Within optB88-vdW, W5Mo7 (P2/m) is found to have a DOS within ~0.4 eV of EF of 0.601 states/eV per atom. Ga4Rh3 (R-3m) was studied in r²SCAN, where its DOS within ~0.4 eV of EF equals 0.413 states/eV per atom. Within HSE06, GaY8Te4S3 (R-3m) is found to have a DOS within ~0.4 eV of EF of 0.310 states/eV per atom. A P dopant on a C site (PC) in ordered Nb2CSi0.5Ge0.5 (P-6m2) (1 out of 8) was studied in vdW-DF, where its DOS within ~0.4 eV of EF equals 0.394 states/eV per atom. Within MS0, a neutral In-on-Sb antisite defect (InSb) (next to 6 In and 2 Sb) in In6AsSb5 (Amm2) (calculated in a cell of 24 atoms) is found to have a DOS within ~0.4 eV of EF of 0.377 states/eV per atom. Within PBEsol, GaMn3Hf3Sb2 (P-62m) is found to have a DOS within ~0.4 eV of EF of 0.713 states/eV per atom, an electron spin polarization in an energy window around EF of -30.13 %, an elastic tensor component C11 of 145.9 GPa, an elastic tensor component C12 of 109.6 GPa, an elastic tensor component C13 of 86.79 GPa and an elastic tensor component C33 of 95.32 GPa. Within HSE06, a Ta dopant on a Ti site (TaTi) (14-fold site) in ordered TiNiCuIn0.5Al0.5 (P-4m2) (1 out of 8) is found to have a DOS within ~0.4 eV of EF of 0.296 states/eV per atom. Rh4MgSe8 (F-43m) was studied in r²SCAN, where its DOS within ~0.4 eV of EF equals 0.630 states/eV per atom. A Sn dopant on a Ge site (SnGe) in Y5Ge3 (P6_3/mcm) (1 out of 12) was studied in MS-B86bl, where its DOS within ~0.4 eV of EF equals 0.570 states/eV per atom. ordered W2SnTe0.5S3.5Se2 (P1) was studied in r2SCAN+rVV10, where its DOS within ~0.4 eV of EF equals 0.237 states/eV per atom. Within TM, Ti5Te4 (I4/m) is found to have a DOS within ~0.4 eV of EF of 0.893 states/eV per atom. Au substituting for Cu in MgYCu4 (F-43m) (1 in 16) was studied in r2SCAN+rVV10, where its DOS within ~0.4 eV of EF equals 0.431 states/eV per atom. Within r2SCAN+D3(BJ)-ATM, a neutral C vacancy defect (VC) (site 2 of 2) in AlTaTi6C4 (P-6m2) (calculated in a cell of 48 atoms) is found to have a DOS within ~0.4 eV of EF of 0.483 states/eV per atom. Within LDA (VWN), a Sn dopant on a Si site (SnSi) (next to 5 Si, 1 Ta and 4 W) in Mo2W2TaSi10 (I4/mmm) (10% Sn doping) is found to have a DOS within ~0.4 eV of EF of 0.212 states/eV per atom. Within PBEsol, a Cl dopant on an O site (Cl_{O}) (site 2 of 2) in VY3O6 (R-3) (1 out of 24) is found to have a DOS within ~0.4 eV of EF of 0.347 states/eV per atom, an electron spin polarization in an energy window around EF of 99.97 %, a total spin moment per cell of 9 μB and a highest spin moment of any atom of 1.760 μB. ordered Mg0.75Zn0.25Cu2 (Cm) was studied in r2SCAN-L, where its DOS within ~0.4 eV of EF equals 0.371 states/eV per atom. A neutral Ba vacancy defect (VBa) (next to 4 Au and 3 Cu) in CuAuBa2 (Pmc2_1) (calculated in a cell of 32 atoms) was studied in PBEsol, where its DOS within ~0.4 eV of EF equals 0.654 states/eV per atom. A neutral Sc-on-Pd antisite defect (ScPd) in Pd2TiSc (P4/mmm) (calculated in a cell of 32 atoms) was studied in vdW-DF3-opt2, where its DOS within ~0.4 eV of EF equals 1.178 states/eV per atom. Within HSE06, a Si dopant on a Sn site (SiSn) in Sn2Pd4Ca3 (C2/m) (1 out of 8) (remark: doubtful) is found to have a DOS within ~0.4 eV of EF of 0.353 states/eV per atom. A neutral Hf-on-Mo antisite defect (HfMo) in PdMoHf2 (Fm-3m) (calculated in a cell of 32 atoms) was studied in r²SCAN, where its DOS within ~0.4 eV of EF equals 0.590 states/eV per atom. A Be dopant on a Si site (BeSi) in Mn5Si3-type Y5Si3 (1 out of 18) was studied in r²SCAN, where its DOS within ~0.4 eV of EF equals 0.599 states/eV per atom. Al substituting for Sn (site 1 of 3) in La2Pd3ZnSn4 (C222) (1 in 12) was studied in rev-vdW-DF2, where its DOS within ~0.4 eV of EF equals 0.421 states/eV per atom. Mo2WTaSe8 (Imm2) was studied in rev-vdW-DF2, where its DOS within ~0.4 eV of EF equals 0.278 states/eV per atom. Within vdW-DF-cx, L12 Co3V is found to have a DOS within ~0.4 eV of EF of 1.028 states/eV per atom. Al2Co3Nb (P4/mmm) was studied in PBEsol, where its DOS within ~0.4 eV of EF equals 0.608 states/eV per atom. Within PBEsol, Pt3IrCa2Si4 (C222) is found to have a DOS within ~0.4 eV of EF of 0.351 states/eV per atom. Within rVV10, a Br dopant on a S site (BrS) (site 2 of 6) in Sn4NbS6Se4 (P3m1) (1 out of 24) is found to have a DOS within ~0.4 eV of EF of 0.299 states/eV per atom. A neutral vanadium vacancy defect (Va_{V}) in IrVO5 (C2/c) (calculated in a cell of 28 atoms) was studied in HSE06, where its DOS within ~0.4 eV of EF equals 0.046 states/eV per atom, its electron spin polarization in an energy window around EF equals 76.43 %, its total spin moment per cell equals 3 μB and its highest spin moment of any atom equals 0.888 μB. Within r²SCAN, a B dopant on a Se site (BSe) in Ta2Se (P4/nmm) (1 out of 8) is found to have a DOS within ~0.4 eV of EF of 0.416 states/eV per atom. Ag3Pd4Te (I4/mmm) was studied in HSE12, where its DOS within ~0.4 eV of EF equals 0.311 states/eV per atom. Within r²SCAN, SnAgSi2Te4 (P2/m) is found to have a DOS within ~0.4 eV of EF of 0.323 states/eV per atom. Within PBEsol, BiNiTe (P3m1) is found to have a DOS within ~0.4 eV of EF of 0.474 states/eV per atom.